orthorhombic H6Li2O3S (Amm2) by HSE06+D3 (remark: doubtful: the cell and its end members may not have kept one structure) → mixing enthalpy with respect to C2/m LiH3O2 and C2/m LiH3S2 17.02 meV per atom